antifluorite Be2B (Fm-3m) / DFT (PBEsol) / heat of formation: 0.05 eV atom⁻¹; vs measured: formation enthalpy = -16.7 kcal/mol (298 K)